First-principles data

Calculations on gaseous WF4(OH)⁻ (triplet, anion of: tetrafluoro(hydroxo)tungsten) with ωB97X-D3(BJ) (remark: a ground state's spin is unsure) yield a widest angle at tungsten between W–F and W–O bonds of 118 °.